First-principles data

We ran PBEsol+DMFT on trirutile O6Ta2V (remark: not the ground state) and found that its largest lasting moment of a d shell in the paramagnet is 2.894 μB and its largest instantaneous moment of a d shell is 2.995 μB.
When TiFe2Ir [F-43m] is calculated with PBEsol+DMFT, the largest lasting moment of a d shell in the paramagnet is 2.585 μB and the largest instantaneous moment of a d shell is 2.806 μB.
We ran PBEsol+DMFT on PdPtS8Sn2 [P-1] and found that its largest lasting moment of a d shell in the paramagnet is 0.000 μB and its largest instantaneous moment of a d shell is 0.989 μB.
We ran PBEsol+DMFT on ScTaNi4Ga2 [Amm2] and found that its largest lasting moment of a d shell in the paramagnet is 0.051 μB, its largest instantaneous moment of a d shell is 1.030 μB and its mass enhancement of the quasiparticles is 1.138.
We ran PBEsol+DMFT on Si incorporated on the As sublattice (Si_As) (9-fold site) in As4CaPd6 [P-6m2] (1/12 substitution) and found that its largest lasting moment of a d shell in the paramagnet is 0.029 μB and its largest instantaneous moment of a d shell is 0.779 μB.
We ran PBEsol+DMFT on a (001)-oriented surface of AsCrPd [Pnma] (3.8 Å thick layer) and found that its largest lasting moment of a d shell in the paramagnet is 4.159 μB and its largest instantaneous moment of a d shell is 4.278 μB.
When a neutral vacancy on the As sublattice (V_As) in AsNb4Ni [P4/mcc] (supercell of 24 atoms) is calculated with PBEsol+DMFT, the largest lasting moment of a d shell in the paramagnet is 0.134 μB and the largest instantaneous moment of a d shell is 1.763 μB.
When Heusler Co2GaHf is calculated with PBEsol+DMFT, the largest lasting moment of a d shell in the paramagnet is 0.408 μB and the largest instantaneous moment of a d shell is 1.434 μB.
We ran PBEsol+DMFT on Au incorporated on the Pt sublattice (Au_Pt) (next to 11 Pt and 1 Ti) in Pt8Ti [I4/mmm] (dopant: Au, 4.17%) and found that its largest lasting moment of a d shell in the paramagnet is 0.037 μB and its largest instantaneous moment of a d shell is 1.541 μB.
When LiRhS2 [P-3m1] is calculated with PBEsol+DMFT, the largest lasting moment of a d shell in the paramagnet is 0.000 μB and the largest instantaneous moment of a d shell is 1.160 μB.
When Na2Cu3Ge4O12 [P-1] is calculated with PBEsol+DMFT (remark: not the ground state), the largest lasting moment of a d shell in the paramagnet is 0.865 μB and the largest instantaneous moment of a d shell is 0.943 μB.
When a (010)-oriented surface of CoNi2Pt3 [Cmmm] (5.7 Å thick layer) is calculated with PBEsol+DMFT, the largest lasting moment of a d shell in the paramagnet is 1.806 μB and the largest instantaneous moment of a d shell is 1.983 μB.
When Te incorporated on the Se sublattice (Te_Se) (site 4 of 5) in Mo3S3Se5V [P3m1] (1/15 substitution) is calculated with PBEsol+DMFT, the largest lasting moment of a d shell in the paramagnet is 0.558 μB and the largest instantaneous moment of a d shell is 1.836 μB.
When a neutral vacancy on the Zr sublattice (V_Zr) (next to 12 Co and 4 Zr) in Co8NiZr3 [Cm] (supercell of 36 atoms) is calculated with PBEsol+DMFT, the largest lasting moment of a d shell in the paramagnet is 0.562 μB and the largest instantaneous moment of a d shell is 1.530 μB.
We ran PBEsol+DMFT on a (110)-oriented surface of CaCoO5Te [C2/c] (10.1 Å thick layer) and found that its largest lasting moment of a d shell in the paramagnet is 2.894 μB and its largest instantaneous moment of a d shell is 2.920 μB.
When a neutral vacancy on the Al sublattice (V_Al) (site 1 of 2) in Al2FeMnRh4 [P4/mmm] (supercell of 32 atoms) is calculated with PBEsol+DMFT, the largest lasting moment of a d shell in the paramagnet is 3.852 μB and the largest instantaneous moment of a d shell is 3.977 μB.